DFT results

Calculations on the reaction CHC* → CH* + C* on Ru(10-11) with RPBE//rev-vdW-DF2 yield an Ea from the adsorbed reactant of 0.55 eV.

Calculations on the reaction HF* → F* + H* on Rh(111) precovered with 11.9 O per nm² (1.01 nm² cell) with r2SCAN+rVV10//rev-vdW-DF2 (remark: the same calculation in rev-vdW-DF2 missed its lab check on clean surfaces' barriers; the slab's lower magnetic state isn't used) yield an Ea from the adsorbed reactant of 1.04 eV, a reverse activation barrier from the separately adsorbed products of 0.46 eV, an Ea,app (from the gas-phase reactant) of 0.76 eV and a ΔΔE_TS (covered − clean, each vs. gas phase) of 0.50 eV.

Calculations on NH2* → NH* + H* on Ir(111) with RPBE//rev-vdW-DF2 yield an Ea from the adsorbed reactant of 1.13 eV.

With optB88-vdW//rev-vdW-DF2, we obtain for the surface reaction (CH3)2NNH2_ads → N(CH3)2_ads + NH2_ads over Mo(110) (remark: the same calculation in rev-vdW-DF2 missed its lab check) an Ea from the adsorbed reactant of 0.29 eV and an Ea,app (from the gas-phase reactant) of -1.51 eV.

Calculations on the reaction SiClI3* → SiClI2* + I* on Si-terminated CoSi2(111) with r2SCAN+rVV10//rev-vdW-DF2 (remark: the same calculation in rev-vdW-DF2 missed its lab check) yield an Ea from the adsorbed reactant of 0.40 eV and an Ea,app (from the gas-phase reactant) of -0.29 eV.

Calculations on the reaction CH2CH* → C2H2* + H* on Ni/Si-terminated NiSi(111) with RPBE//rev-vdW-DF2 yield an Ea from the adsorbed reactant of 1.49 eV.

Calculations on Cl transfer to the surface (MoO2Cl2* → MoO2Cl* + Cl*) on the Si-terminated (112) slab of tetragonal MoSi2 with a preadsorbed O layer of 7.3 atoms nm⁻² (periodic surface cell of 1.24 square nanometres) with optB88-vdW//rev-vdW-DF2 (remark: the same calculation in rev-vdW-DF2 missed its lab check on clean surfaces' barriers; the surface itself rearranges; an adsorbed state may be short-lived; it may split as it lands; the layer has a lower arrangement that the search missed; may include a further rebuilding of the surface) yield an Ea from the adsorbed reactant of 0.15 eV.

Calculations on the reaction SiF* → F* + Si* on Si-terminated Mo3Si(110) with RPBE//rev-vdW-DF2 yield an Ea from the adsorbed reactant of 0.61 eV.

Calculations on the reaction AlH2Cl* → AlHCl* + H* on Al/Ni-terminated NiAl(110) with RPBE//rev-vdW-DF2 (remark: the top lies below the separated reactants or products) yield an Ea from the adsorbed reactant of -0.01 eV and an Ea,app (from the gas-phase reactant) of -1.42 eV.

With r2SCAN+rVV10//rev-vdW-DF2, we obtain for the reaction SiCl2F2* → SiClF2* + Cl* on Si/Ti-terminated C54-TiSi2(131) (axes a < b < c) (remark: the same calculation in rev-vdW-DF2 missed its lab check) an Ea from the adsorbed reactant of 0.23 eV and an Ea,app (from the gas-phase reactant) of -0.55 eV.

With rev-vdW-DF2, we obtain for the formation of SiI3* and iPr-AMD* from SiI3N(C(CH3)(NCH(CH3)2))(CH(CH3)2)* on δ-Ni2Si(100) terminated by nickel (unit cell edges b < a < c) (iPr-amd: N,N'-diisopropylacetamidinate) (remark: this method missed its lab check; a lower, chelated state may have been missed; the path may rise further; only an estimate, as no saddle converged; further bonds break past the saddle) an Ea from the adsorbed reactant of 0.05 eV.

With optB88-vdW//rev-vdW-DF2, we obtain for the splitting of adsorbed CH3I into adsorbed CH3 and one iodine adatom on the nitrogen-terminated (10-11) plane of epsilon-phase TaN (remark: the same calculation in rev-vdW-DF2 missed its lab check) an Ea from the adsorbed reactant of 0.44 eV and an Ea,app (from the gas-phase reactant) of -1.10 eV.

Calculations on the reaction Al(N(CH3)2)(acac)* → Al(acac)* + N(CH3)2* on Al-terminated θ-CuAl2(001) (acac: acetylacetonate) with optB88-vdW//rev-vdW-DF2 (remark: the same calculation in rev-vdW-DF2 missed its lab check) yield an Ea from the adsorbed reactant of 1.22 eV.

Calculations on the decomposition of chemisorbed or physisorbed CHNC(CH3)NCH to surface-bound CHNC(CH3)NC and H on Al/Co-terminated CoAl(110) with RPBE//rev-vdW-DF2 yield an Ea from the adsorbed reactant of 0.18 eV.

With RPBE//rev-vdW-DF2, we obtain for the elementary step CN_ads → C_ads + N_ads at the Al-terminated Al3Ti(110) surface an Ea from the adsorbed reactant of 1.07 eV.

Calculations on the surface reaction MoON(ads) → MoO(ads) + N(ads) on the Mo/N termination of β-Mo2N(001) with r2SCAN+rVV10//rev-vdW-DF2 (remark: the same calculation in rev-vdW-DF2 missed its lab check) yield an Ea from the adsorbed reactant of 1.09 eV.

Calculations on the reaction iPr-amd* → CH3CH(CH3)NC(CH3)NC(CH3)CH3* + H* on Co/Si-terminated CoSi(100) (iPr-amd: N,N'-diisopropylacetamidinate) with rev-vdW-DF2 (remark: this method missed its lab check) yield an Ea from the adsorbed reactant of 0.89 eV.

Calculations on CH3N(C)CH2CH(CH3)O* → CH3N(C)CH2CH(CH2)O* + H* on Ni(111) with optB88-vdW//rev-vdW-DF2 (remark: the same calculation in rev-vdW-DF2 missed its lab check) yield an Ea from the adsorbed reactant of 1.32 eV.

With optB88-vdW//rev-vdW-DF2, we obtain for the decomposition of chemisorbed or physisorbed CH3C(CH2)CH2 to surface-bound CH3C(CH)CH2 and H on N/Ti-terminated TiN(100) (remark: the same calculation in rev-vdW-DF2 missed its lab check) an Ea from the adsorbed reactant of 2.07 eV.

Calculations on the reaction AlH(CH3)2* → AlH(CH3)* + CH3* on Al/Rh-terminated RhAl(110) with rev-vdW-DF2 (remark: this method missed its lab check; a bond is so stretched that an adsorbate may be little more than its pieces; only an estimate, as no saddle converged) yield an Ea from the adsorbed reactant of 0.24 eV.